compound & space group & theory & remark & result \\
\hline
D022 NbAl3 & I4/mmm & LDA & without LO-TO splitting & highest Γ-point phonon frequency 363 cm⁻¹ \\
HgInAsSe & R3m & PET-OMAD-S (machine-learned potential) & without LO-TO splitting & highest Γ-point phonon frequency 215 cm⁻¹ \\
TaMo$_2$SiC$_4$ & P3m1 & SevenNet-l3i5 (machine-learned potential) & doubtful: it relaxed to a cell whose proportions differ from the given one's by over 8% & Voigt–Reuss–Hill shear modulus 41.29 GPa; isotropic Young's modulus in the Voigt–Reuss–Hill (VRH) scheme 117.0 GPa; elastic modulus C$_{11}$ 325.2 GPa; elastic modulus C$_{12}$ 292.4 GPa; elastic modulus C$_{13}$ 124.7 GPa; elastic modulus C$_{33}$ 387.9 GPa \\
Ca$_2$Ni$_3$Sn & R$\bar{3}$m & r2SCAN & - & intrinsic resistivity at 300 K 28.0 micro-ohm cm \\